pristine iridium (111) substrate, surface Ir atom (bonded to 9 Ir, and to O of the adsorbate; level with the adsorbate-free surface's top heavy atom; one of 2 alike) beside intact adsorbed W(CO)6, surface coverage 0.98 nm⁻² by r²SCAN on r²SCAN+rVV10 geometries (remark: at best metastable, as a reacted form is lower) => Bader charge of Ir (ground state) 0.14 e, Bader charge of Ir (with the core hole, counting its charge) -0.03 e